Simulation summary

adsorbed HCOOH on Mo(110) with preadsorbed I at 5.3 atoms/nm², surface cell area 1.12 nm² | rev-vdW-DF2 | d(O_ads–Mo_surf), shortest: 2.10 Å | d(C_ads–Mo_surf), shortest: 2.44 Å | longest intra-adsorbate O-C bond length: 1.47 Å | r(C–H) within the adsorbate: 1.10 Å | r(O–H) within the adsorbate: 0.99 Å